an isolated pair of neutral F and Se atoms, lowest electronic state found, head-on collision, by centre-of-mass energy / scalar-relativistic Hartree-Fock (remark: not checked against measurements) / minimum interatomic separation R_min in a collision at 1 eV 1.419 Å / minimum interatomic separation R_min in a collision at 3 eV 1.349 Å / minimum interatomic separation R_min in a collision at 10 eV 1.213 Å / minimum interatomic separation R_min in a collision at 30 eV 1.050 Å / minimum interatomic separation R_min in a collision at 100 eV 0.845 Å / minimum interatomic separation R_min in a collision at 300 eV 0.638 Å
zincblende AlAs, As-site O, charge state -1, off-center O, free-carrier scattering neglected / PBEsol (partly with r2SCAN force constants) + T-matrix and Boltzmann transport (remark: the same calculation in r2SCAN missed its lab check on dopants that give free carriers; the defect's scattering is probably a little low) / κL at 300 K with 1 × 10¹⁷ defects/cm³ 70.4 W/m·K / lattice thermal conductivity (LTC) with 1 × 10^18 defects/cm^3 at T = 300 K 68.7 W/m·K / κL at 300 K with 1 × 10¹⁹ defects/cm³ 56.9 W/m·K / kph (300 K, defect conc. 1e20 cm⁻³) 27.4 W/m·K / lattice thermal conductivity at 300 K for a defect concentration of 1 × 10²¹ cm⁻³ 9.35 W/m·K
amorphous WO₃ with an OH density of 4.1 nm⁻², as a model of native W oxide, reaction Hf(NO3)4 → Hf(NO3)3* + NO3*, 1.46 nm² surface unit cell, gas-phase pressure of 10 Pa / transition-state theory on r2SCAN+rVV10 (remark: this method missed its lab check on sticking probabilities; one patch of a glass that a learned potential made; the saddle covers only part of the step; with estimated vibrations) / log10 of the forward prefactor in s⁻¹ at 250 °C, with the adsorbed state as the initial state 14.3 / base-10 logarithm of the unimolecular rate constant from the adsorbed state in s⁻¹ at 250 °C 7.2
bare Si(001)-(2×1) surface, biaxial strain −1.5%, reaction N (adatom) + Si (top layer) → N (top layer) + Si (adatom) (an adatom's exchange into the top layer), 2.29 nm² slab cell / transition-state theory on rev-vdW-DF2//r2SCAN+rVV10 (remark: not checked against measurements) / log₁₀ of the first-order rate constant for barrier crossing at 400 °C, in s⁻¹ 7.6 / log₁₀ of the first-order rate constant for barrier crossing at 600 °C, in s⁻¹ 8.8 / log₁₀ of the first-order rate constant for barrier crossing at 800 °C, in s⁻¹ 9.6 / log₁₀ of the first-order rate constant for barrier crossing at 1000 °C, in s⁻¹ 10.2
gas-phase dissociative electron attachment e⁻ + GeCl3(NMe2) → GeCl2(NMe2) + Cl⁻ / PBE0-D3(BJ)//ωB97X-D3(BJ) (remark: not checked against measurements) / 0 K thermochemical threshold energy 0.16 eV
polar orthorhombic (Pca21) Hf₀.₅Zr₀.₅O₂ with Ti on 6.25% of the cation sites, (001) film, -1% biaxial strain, Hf₁₅Zr₁₅Ti₂O₆₄ SQS cell, homogeneous polarization switching with polar and spacer layers interchanged / r2SCAN+rVV10 (remark: this method missed its lab check; real films switch at far lower fields) / homogeneous-switching coercive field from the path's steepest slope, forward 14.8 MV/cm / intrinsic Ec from the steepest slope of the path (backward) 14.9 MV/cm
RhTaP in Pnma, r2SCAN-relaxed structure, b < a < c / r2SCAN + Boltzmann transport with a constant mean free path (remark: this method missed its lab check) / Hall carrier density at 295 K from the absolute value of the average Hall coefficient 2.01 ×10²² cm⁻³ / Hall mobility per nm of mean free path at 295 K 1.98 cm2/V·s
amorphous oxide with a metal composition of In:Ga:Zn = 3:1:2, O atom (bonded to 1 Ga and 3 Zn; 2.95 Å from the defect) at interstitial H (charge +1; as a hydroxyl; nearest metals Zn at 2.4 Å, In at 2.5 Å, In at 2.7 Å, Ga at 3.0 Å and In at 3.0 Å) / LAK on r2SCAN geometries (remark: such values missed their lab check; a learned potential made the glass) / electric quadrupole coupling constant C_Q of the O-17 nucleus -0.58 MHz
perovskite CaTiO3 with 1 Mg for Ca in 8 formula units, stress-free, space group Pm / r2SCAN+rVV10 (remark: not checked against measurements) / mean bond distance around Ca 2.443 Å / shortest Ca–X bond (X = any bonded atom) 2.286 Å / effective CN of Ca atoms 7.6 / greatest distance of any Ca atom from its ideal site 0.29 Å / mean bond distance around Mg 2.123 Å / shortest Mg–X bond (X = any bonded atom) 2.029 Å
W(C2H5)F3 adsorbed on W(110) / rev-vdW-DF2 / d_min(W_ads-W_surf) 2.55 Å / d(C_ads–W_surf), shortest 2.46 Å / d(H_ads–W_surf), shortest 1.96 Å / d(F_ads–W_surf), shortest 2.14 Å / d(W–C) in the adsorbate 2.17 Å / d(C–H) in the adsorbate 1.19 Å
gas-phase dissociation AlCl(OEt) → Al(OEt) + Cl / ωB97M-V//ωB97X-D3(BJ) (remark: not checked against measurements) / bond dissociation energy (BDE) at 0 K 2.82 eV
amorphous InGaZnO₄ (a-InGaZnO₄), O atom (bonded to 3 In and 1 Ga; 3.48 Å from the defect) at an O vacancy holding one H (charge -1; as H on metal; the missing O was bonded to 1 In, 1 Ga and 2 Zn; nearest metals Zn at 1.9 Å, Zn at 2.1 Å, In at 2.7 Å, Ga at 2.7 Å and Zn at 3.1 Å) / LAK on r2SCAN geometries (remark: such values missed their lab check; a learned potential made the glass; metals trap two of the electrons, and in HSE06 such forms are almost never as stable as charge +1) / electric quadrupole coupling constant C_Q of the O-17 nucleus 2.31 MHz
free pair of neutral phosphorus and thallium atoms, lowest-energy electronic solution found, vs. two non-interacting atoms / scalar-relativistic Hartree-Fock (remark: not checked against measurements; lacks spin-orbit coupling, which matters here) / potential energy of interaction with the atoms 1.6 Å apart 12.51 eV / potential energy of interaction with the atoms 1.8 Å apart 5.697 eV / potential energy of interaction with the atoms 2 Å apart 2.150 eV / potential energy of interaction with the atoms 2.2 Å apart 0.604 eV / potential energy of interaction with the atoms 2.4 Å apart -0.259 eV
gas-phase dipolar dissociation e⁻ + S₂F₂ → SF⁺ + SF⁻ + e⁻, parent molecule: disulfur difluoride / ωB97M-V//ωB97X-D3(BJ) (remark: not checked against measurements) / 0 K thermochemical threshold energy 11.22 eV
loss of one H atom from adsorbed CH₃N to the Co/Si-terminated CoSi(100) surface, leaving CH₂N* and H* / harmonic transition-state theory on r2SCAN+rVV10//rev-vdW-DF2 (remark: the same calculation in rev-vdW-DF2 missed its lab check on barriers; the slab's lower magnetic state isn't used) / log10 kf(200 °C) in s⁻¹ 7.6 / log10 kf(300 °C) in s⁻¹ 8.5 / log10 kf(400 °C) in s⁻¹ 9.1 / log10(k_rev/s⁻¹) at 300 °C, per site at unit coverages 10.8
(benzene)(1,3-cyclohexadiene)ruthenium adsorbed on amorphous Si2N2O with 1.7 NH2, 3.4 OH and 3.4 NH per nm², not dissociated, surface concentration 0.85E14 cm-2 / r2SCAN+rVV10 (remark: one small patch, and a learned potential made the glass; the surface is metastable, as it has a lower form) / min. nonbonded d(C···H), C in adsorbate, H in surface 2.17 Å / largest change in d(Ru–C) from the free to the adsorbed molecule -0.045 Å / largest change in d(C–C) from the free to the adsorbed molecule 0.014 Å
gas-phase dissociative ionization e⁻ + SnMe2(OH)2 → SnMe2(OH) + OH⁺ + 2 e⁻ / ωB97M-V//ωB97X-D3(BJ) (remark: not checked against measurements) / 0 K thermochemical threshold energy 17.02 eV
gas-phase reaction ZnBr2 → ZnBr + Br / CCSD(T)//PBE0-D3(BJ) / enthalpy of bond dissociation at 298 K 381.4 kJ mol⁻¹
otherwise H-terminated Si(110), reaction SiH3* → SiH* + H2(g) (elimination from an adsorbed fragment; the group's H leaves with one of its own H atoms) at two bonded surface atoms (Ge-SiH3 and Ge-H), 1.25 nm² slab cell / transition-state theory on rev-vdW-DF2//r2SCAN+rVV10 (remark: not checked against measurements) / log₁₀ of the first-order rate constant for barrier crossing at 400 °C, in s⁻¹ -1.1 / log₁₀ of the first-order rate constant for barrier crossing at 600 °C, in s⁻¹ 2.2 / log₁₀ of the first-order rate constant for barrier crossing at 800 °C, in s⁻¹ 4.4 / log₁₀ of the first-order rate constant for barrier crossing at 1000 °C, in s⁻¹ 5.8
rock-salt GaN doped with 12.5 at.% Sc (cation basis), no applied stress, one SQS realization with cell contents Ga₄₂Sc₆N₄₈ / PBEsol / unit-cell dimension a 4.257 Å
H–Si(100)(2×1) with one Si–H bond per dimer atom, band of the rock of CH3 bonded to Si (mixed with the antisymmetric Si-C stretch of CH3 bonded to Si; the 2nd highest in wavenumber of 3 such; 2 modes per cell) at the reacting site after the step Si-H* + SiMe3(NMe2) → Si-SiMe3* + HNMe2, lateral cell size 1.2 nm² / rev-vdW-DF2 (remark: not checked against measurements; the product may have lower forms) / per-cell infrared absorption intensity for light polarized normal to the surface 2.3 km/mol
thermal ALD of RuSi on Ru/Si-terminated CsCl-type RuSi(110) from RuCp2, then Si2H6, doses: 10 Pa for 2 s then 100 Pa for 10 s, with 5 s purges / a mean-field microkinetic model on r2SCAN+rVV10//rev-vdW-DF2 (worse than guessing on published processes) (remark: this model missed its lab check; growth from the precursor alone may be false; the model has no sink for the precursor's carbon, so any that stays limits growth; no growth of RuSi, with solid SiC favoured; that may be false, as this functional puts deposition too far uphill) / net Ru gain per ALD cycle at a substrate temperature of 100 °C 0.00 atoms/nm² / net Si gain per ALD cycle at a substrate temperature of 100 °C 0.00 atoms/nm² / net Ru gain per ALD cycle at a substrate temperature of 200 °C 0.00 atoms/nm² / net Si gain per ALD cycle at a substrate temperature of 200 °C 0.00 atoms/nm²
rutile MgF₂ in P4₂/mnm, Mg-site As / r²SCAN / m_loc(As), q = -2, PAW-sphere projection 0.41 μ_B
P42/nmc-phase HfO₂ whose cation sites are 6.25% Co and whose O sites are 3.12% vacant, the vacancies compensating the dopant, no applied stress, one SQS realization with cell contents Hf₃₀Co₂O₆₂ / r²SCAN (remark: not checked against measurements; the tetragonal cell is distorted, and is tetragonal only on average) / min(apc, bpc, cpc) 5.069 Å / bpc (apc ≤ bpc ≤ cpc) 5.073 Å / pseudocubic long-axis length 5.159 Å